crystal  space group  system  theory  lattice thermal conductivity in its best direction at 500 K by the Boltzmann equation in r2SCAN [W/(m K)]  mean lattice thermal conductivity with one isotope of each element at 500 K by the Boltzmann equation in r2SCAN [W/(m K)]  share of the heat-carrying phonons' scattering that is by four-phonon collisions at 500 K by the Boltzmann equation in r2SCAN [%]  free path beyond which half of the heat is carried at 500 K by the Boltzmann equation in r2SCAN [nm]  lattice thermal conductivity along a at 500 K by the Boltzmann equation in r2SCAN [W/(m K)]  lattice thermal conductivity along b at 500 K by the Boltzmann equation in r2SCAN [W/(m K)]
Zn2GeSiP4  I-4  temperature: 500  DFT (r2SCAN)  16.96  17.12  10.5  321.7  16.96  16.96
AlS  R3m  temperature: 500  r2SCAN+D4  32.52  22.35  16.5  61.2  32.52  32.52